DFT results

Task: estimate the PBEsol+DMFT result for Ti₃Ag₃Au [Cmmm].
Answer: maximum dynamically screened moment of a d shell in the paramagnetic state 0.580 μ_B, max. instantaneous d moment 1.763 μ_B and quasiparticle mass enhancement 1.505

Task: estimate the PBEsol result for NaUF₆ [R3̄] (remark: doubtful: the cell is unstable against strain in DFT).
Answer: elastic constant C11 22.22 GPa, elastic constant C12 33.77 GPa, elastic constant C13 4.23 GPa, elastic constant C33 16.19 GPa and elastic constant C44 2.13 GPa